Simulation summary

formula	symmetry	case	theory	remark	result
monolayer MoS2 with 2.9 × 10¹⁴ cm⁻² of adsorbed fluorine	-	reaction F(g) → F(surface), 1.40 nm² surface cell	RPBE//r²SCAN+rVV10	not checked against measurements; a rebuilt layer, which a real surface needn't reach; its electronic state is in doubt	mean reaction energy between zero coverage and this coverage -2.15 eV
Si(111) with one F on each top Si atom	-	etch step (*Si)3Si• + COF2(g) → (*Si)3SiF + COF(g) (the dangling bond taking F from COF2), 1.15 nm² surface cell	HSE06-D3(BJ)//r²SCAN+rVV10	this method missed its lab check on barriers; semilocal DFT tends to lower or remove radicals' barriers	energy barrier from the adsorbed state 1.49 eV; transition-state energy vs. reactants at infinite separation 1.24 eV; transition-state energy relative to the adsorbed products 1.60 eV; highest overall barrier between any state and a later state, with the desorption step counted 1.49 eV
EtCOOH adsorbed on hydroxylated monoclinic HfO2(-111), with 2.3 terminal OH and 2.3 bridging OH per nm²	-	coverage 0.76 per nm², intact	rev-vdW-DF2//r²SCAN+rVV10	not checked against measurements; at best metastable, as a reacted form is lower in r2SCAN+rVV10	binding energy to the surface (negative if bound) -1.47 eV
O-vacancy defect near the SiO2–4H-SiC(11-20) interface	-	2-coordinated site (all Si) in amorphous SiO2, 1.7 Å away from interface 2	TASK	one site in one model; a metastable level in HSE06; the defect moves or rebonds away from this site; the same calculation in HSE06 missed its lab check	+2/+1 trap level above the valence band edge of 4H-SiC 0.88 eV; +1/0 trap level above the valence band edge of 4H-SiC 0.72 eV
Sn-doped, O-deficient polar orthorhombic Pca2_1 HfO2 with Sn on 3.12% of cation sites and uncompensated vacancies on 3.12% of O sites	-	0 GPa, Hf31SnO62 quasirandom supercell, single configuration	r²SCAN+rVV10	-	Born effective charge Z* of Sn (average) 1.92 e; Born effective charge Z* of Hf (average) 5.23 e; Born effective charge Z* of O (average) -2.65 e
α-cristobalite SiO2(101) surface with 4.9 single silanol groups per nm²	-	band of the Si-O stretch of O bonded to Hf and Si (mixed with the symmetric Hf-O stretch of O bonded to Hf and Si; the higher in wavenumber of 2 such; one mode per cell) at the reacting site after the step Hf-O-H* + SiCl4 → Hf-O-SiCl3* + HCl (earlier: HfCl4 binds at O-H and loses Cl as HCl, then H2O replaces the grafted group's Cl with OH, releasing HCl (three times)), cell area 1.6 nm²	GGA-PBEsol	not checked against measurements; a dipole slope is far from the other methods'; the product may have lower forms	surface-normal component of the infrared intensity per cell 56 km/mol
gaseous Fe(C4H6)(CO)	-	name: (butadiene)(carbonyl)iron	ωB97M-V//ωB97X-D3(BJ)	spin-contaminated	multiplicity of the most stable spin state 3
asymmetric 48.9° grain boundary (1 -4 0)/(-10 -2 7) (Σ51) in L12 Al3Li	-	-	GGA-PBEsol	not checked against measurements	interfacial energy of the grain boundary 0.6 J m⁻²
otherwise H-covered Si(110)	-	reaction Ge2H5* → GeH* + GeH4(g) (elimination from an adsorbed fragment; the group's GeH3 leaves with one of its own H atoms) at two bonded surface atoms (Ge-Ge2H5 and Ge-H), 1.25 nm² cell	HSE06-D3(BJ)//r²SCAN+rVV10	not checked against measurements	energy change of reaction, final state = separated products 1.64 eV
formation of MoO(H2O)(NH)* from MoO(NH2)(OH)* on the Mo/N-terminated (001) surface of β-Mo2N	-	-	rev-vdW-DF2	-	N–H distance in the transition state, breaking bond 1.37 angstrom; TS H···O distance (bond formation) 1.18 angstrom; transition-state imaginary-mode wavenumber with immobile slab atoms, sign dropped 1176 1/cm; Bader charge on the adsorbate in the transition state (net) -0.80 e; ZPE correction to the forward barrier -0.16 eV
an adlayer of (CH3)3CN on Si-terminated NbSi2(10-12)	-	2.05 nm² cell	rev-vdW-DF2	lies above a mixture of thinner and denser layers in rev-vdW-DF2	surface work function at 3.4 adsorbates/nm² 3.58 eV; mean atoms-in-molecules (Bader) net charge per adsorbate at 3.4 per square nanometre -1.34 e
two-atom system of uncharged Co and Re in free space	-	spin-polarized (unrestricted), lowest state found	scalar-relativistic r²SCAN	-	mean-square total spin ⟨S²⟩ at a distance of 0.7 Å 6.03; mean-square total spin ⟨S²⟩ at a distance of 0.8 Å 6.02; mean-square total spin ⟨S²⟩ at a distance of 0.9 Å 6.04; mean-square total spin ⟨S²⟩ at a distance of 1 Å 6.08; mean-square total spin ⟨S²⟩ at a distance of 1.1 Å 6.10; mean-square total spin ⟨S²⟩ at a distance of 1.2 Å 2.01
ZB gallium arsenide	-	interstitial Pd atom (Pd_i), optimal growth conditions for doping, Pd at -0.62 eV on a chemical-potential scale where the pure element is 0	r²SCAN with HSE06 band edges	a lower state may be missing; the defect may not keep this charge in a larger cell; not checked against measurements	formation energy E_f of the defect with charge +3 for a Fermi level at the top of the valence band 2.69 eV; formation energy E_f of the defect with charge +2 for a Fermi level at the top of the valence band 2.08 eV; formation energy E_f of the defect with charge +1 for a Fermi level at the top of the valence band 1.97 eV
bare, unpassivated (0001) surface of the α polymorph of Al2O3	-	surface Al atom (bonded to 3 O, and to Cl of the adsorbate; 0.2 Å above the adsorbate-free surface's top heavy atom; one of 3 alike) beside reacted SiHCl3 (split into Cl2HSi (on Al and O) and Cl (on Al)), adsorbate coverage of 0.73 per nm²	r²SCAN ΔSCF on r²SCAN+rVV10 geometries	its lab check passed, but had no case like this; other products may be lower	Al 2p3/2 BE shift from the substrate signal 0.27 eV; initial-state term of ΔEB(Al 2p3/2) relative to the substrate line -0.03 eV; core-hole screening contribution to the Al 2p3/2 BE shift relative to the substrate signal 0.30 eV
Ce-doped antipolar orthorhombic Pbca HfO2 with 3.12% of the cation sites occupied by Ce	-	0 GPa, Hf31CeO64 quasirandom supercell, single configuration	r²SCAN+rVV10	-	unit-cell volume per cation site 33.13 Å3
the gas-phase dissociation Ga(CH2Ph)Cl2⁻ → Ga(CH2Ph)Cl⁻ + Cl	-	-	ωB97M-V//ωB97X-D3(BJ)	not checked against measurements	energy of dissociation at 0 K 3.44 eV
wurtzite Al0.83Sc0.17N with 4.17% Lu on the cation sublattice	-	no applied stress, one SQS realization with cell contents Al38Sc8Lu2N48, uniformly poled (one domain)	LDA	not checked against measurements	elastic stiffness coefficient c11 (Voigt notation) 330 GPa; elastic stiffness coefficient c12 (Voigt notation) 150 GPa; elastic stiffness coefficient c13 (Voigt notation) 133 GPa; elastic stiffness coefficient c33 (Voigt notation) 257 GPa; elastic stiffness coefficient c44 (Voigt notation) 100 GPa
gas-phase reaction MgClBr → MgCl + Br	-	-	CCSD(T)//PBE0-D3(BJ)	not checked against measurements	BDE at 298 K 397.9 kJ mol⁻¹
La2O3	P-3m1	A-type structure, in shear on (11-20) along [0001], other stresses relaxed	GGA-PBEsol	not checked against measurements; the indices depend on the axes' setting, which may be turned 180° about c from the usual one	engineering shear strain γm corresponding to the stress maximum 35 %
adsorbate-free Cu (111) facet	-	Cl atom (bonded to Sb, and to Cu of the surface; one of 2 alike) of intact adsorbed SbCl3, adsorbate coverage of 1.14 per nm²	r²SCAN on r²SCAN+rVV10 geometries	at best metastable, as a reacted form is lower	net Bader charge of the chlorine atom in the ground state -0.54 e; Bader charge of Cl with the core hole (hole charge included) -0.02 e; gain in QTAIM electron population of the adsorbate due to the core hole (exaggerates the charge transfer) 0.72
amorphous multicomponent oxide with In, Ga and Zn cations in a mole ratio of 3:1:1	-	In atom (neighbours O at 2.06, 2.11, 2.14, 2.16 and 2.20 Å; nearest metal In at 3.20 Å; 4.74 Å from the defect) at an O vacancy (charge +1; the missing O was bonded to 3 In and 1 Ga; nearest metals In at 1.9 Å, Ga at 2.0 Å, In at 2.7 Å, In at 2.7 Å and In at 3.6 Å)	HSE06 on r²SCAN geometries	a learned potential made the glass; this form is never the stable one in HSE06	s-orbital spin population in the atom's PAW sphere 0.003 electrons; spin-up minus spin-down p occupancy of the atom's PAW sphere 0.001 electrons; d-projected spin population within the atomic PAW sphere 0.001 electrons
I4/mmm Pt2Si(112) with one adsorbed C atom per cell	-	cell cross-section parallel to the surface: 137 Å²	LAK + Boltzmann transport	the same calculation in r2SCAN missed its lab check on pure metals	drift-momentum loss fraction 1 − p on electron scattering (specular = 0) 0.846; Δρ·d per surface, thick-film limit, averaged over current directions 25.35 μΩ cm nm; resistivity increase due to surface scattering times film thickness, per surface, for thick films carrying current along [11-1] 20.99 μΩ cm nm; resistivity increase due to surface scattering times film thickness, per surface, for thick films carrying current along [1-10] 29.70 μΩ cm nm; diffuse electron scattering cross section per defect 6.2 Å²; Δ(ρd) at 1 defect/nm², relative to the clean surface 1.86 μΩ cm nm
short-circuited thin-film capacitor of (001)-oriented P4mm PbTiO3 contacted by the SrO planes of two SrVO3(001) electrodes	-	17 cation planes thick, ending in TiO2, cubic perovskite SrVO3 strained to fit the film, abrupt single-domain model, at the interface that the polarization points toward	r²SCAN+rVV10	not checked against measurements	areal density of Ti(film)–Sr(electrode) contacts 26.6 per nm²; shortest distance from a film titanium atom to an electrode strontium atom 3.38 angstrom; mean contact distance between the film's titanium and the electrode's strontium atoms 3.38 angstrom; areal density of Pb(film)–Sr(electrode) contacts 6.6 per nm²; shortest distance from a film lead atom to an electrode strontium atom 3.90 angstrom; mean contact distance between the film's lead and the electrode's strontium atoms 3.90 angstrom
Zr-O bond-breaking reaction in aqueous etching of Zr silicate by the F⁻ ion (cluster model Zr(OH)3-OSi(OH)3)	-	extra explicit waters: 3, etchant: 1 M, path: new group binds to the metal first	PBE0-D3(BJ)/SMD//B3LYP-D4	this method missed its lab check; the change with temperature is unreliable; the metal has fewer neighbors than in many solids, so may react far more easily than its film; the metal may hold too few waters; ωB97M-V's barriers on metals are below measured ones; forms with a further bridge, which can be much lower, were left out	log10 of the per-bond transition state theory rate in s⁻¹ at 80 °C in 1 M etchant 6.5
reaction [Ni(C6H4O2)(H2O)4] + C6H4O2²⁻ ⇌ [Ni(C6H4O2)2(H2O)2]²⁻ + 2 H2O in aqueous solution	-	ligand, in any protonation state: catecholate	PBE0-D3(BJ)/SMD//B3LYP-D4 with 12 explicit outer waters	the same calculation in ωB97M-V/SMD missed its lab check; the method's mean absolute error on like measurements is 2.2 log units	binding constant expressed as log10 K at 25 °C 8.0
β-Si3N4(0001) surface terminated with 6.0 NH2 and 6.0 NH per nm²	-	band of the antisymmetric Si-N stretch of NH bonded to two Si (one mode per cell) at the reacting site after the step N-H* + SiMe3Cl → N-SiMe2Cl* + CH4, cell area 1.5 nm²	HSE06-D3(BJ)	not checked against measurements; the product may have lower forms	surface-normal component of the infrared intensity per cell 130 km/mol
unsupported 6-cation-layer ZrO2 (001) slab cleaved from the antipolar Pbca phase	-	indexed using lattice parameters 10.1, 5.3 and 5.1 Å, applied biaxial strain of -3%, nothing adsorbed	LDA on r²SCAN+rVV10 geometries	not checked against measurements	surface energy (mean of both faces, relative to the equally strained crystal) 1.95 J m⁻²; total energy minus that of the strain-free bulk P21/c structure 569.2 meV per cation; parent-crystal energy at the film's strain, referenced to the bulk monoclinic P21/c phase at zero strain 63.8 meV per cation; absolute vacuum-level difference between the two surfaces 0.00 eV
amorphous multicomponent oxide with In, Ga and Zn cations in a mole ratio of 1:2:1	-	O atom (bonded to 1 In, 2 Ga and 1 Zn at 1.96 to 2.17 Å), defect-free, melt-quenched sample 1	LAK on r²SCAN geometries	such values missed their lab check; a learned potential made the glass	¹⁷O quadrupole coupling constant (C_Q) 1.68 MHz
cyclo[CCCH(O)CCHCH] adsorbed on Mo(111)	-	-	rev-vdW-DF2	this method missed its lab check	ΔEf (vs. H2O(g), CH4(g), H2(g)) 6.19 eV
w-aluminum nitride	-	N vacancy (V_N), total magnetic moment 0 μB for q = +3 and 1 μB for q = +2	HSE	such values missed their lab check	E_rel (q = +3, from the q = +2 geometry) 1.10 eV; electron–phonon coupling strength (Huang–Rhys factor) in charge state +3, from the geometry of charge state +2 28; effective harmonic phonon energy of the q = +3 potential energy curve in the +3/+2 configuration coordinate diagram 35 meV; E_rel (q = +2, from the q = +3 geometry) 1.24 eV; electron–phonon coupling strength (Huang–Rhys factor) in charge state +2, from the geometry of charge state +3 29; effective harmonic phonon energy of the q = +2 potential energy curve in the +3/+2 configuration coordinate diagram 39 meV
AlBr2Cl adsorbed on the (110) facet of Al3Ti with Al as the terminating layer	-	-	rev-vdW-DF2	-	ΔZPE of adsorption 0 eV; net Bader charge of the adsorbate -1.21 e; Δφ on adsorption at 1.4 nm² per adsorbate 0.55 eV; ω_max of the adsorbate (harmonic) 349 1/cm
gaseous AcOMe⁺	-	doublet, cation of: methyl acetate	ωB97X-D3(BJ)	-	highest CH3 group spin population (Hirshfeld) 0.10; lowest Hirshfeld spin population on a single O atom 0.03; most positive spin population of an individual oxygen atom from Hirshfeld analysis 0.82; Hirshfeld spin population ρs of the C center without bonds to H 0.04